Computed values

Compound & Space group & Method & Magnetization M [μ_B/atom] \\
\hline
Mg$_{5}$O$_{6}$V & C2/m, no. 12 & r²SCAN & 0.25 \\